* TaNbN2 [P-6]: PW91 volume 11.6 Å³ per atom
* monoclinic Co3 Ni1 Ru1 Si10 [#8], P = 12 GPa: GFN1-xTB (tight binding) volume 13.4 Å³ per atom
* Pb2BiVO6 [P4/mmm], at 12 GPa: DFT-PBEsol (remark: not the ground state) change in volume -8.155 %
* monoclinic HfGeO4 (hafnium germanate) [#13]: DFT-PBEsol mean electron mass 0.55 electron masses
* Sn [P63/mmc], +0.8% biaxial strain in the (11-20) plane: DFT-PBEsol density of states within about 0.2 eV of the Fermi level 0.051 states/eV per atom, energy relative to the unstrained cell 1.180 meV/atom, mean in-plane stress, positive in tension 0.644 GPa
* trigonal Mo2 Se3 Sn2 Te5 [#156]: rev-vdW-DF2 volume 26.0 Å³ per atom
* In2AlBN4 [Pm]: DFT-PBEsol (remark: doubtful) hole mass (harmonic mean over directions) 0.986 m_e
* tetragonal La1 O6 Rb1 Ti2 [#123]: WC energy of formation -3.11 eV per atom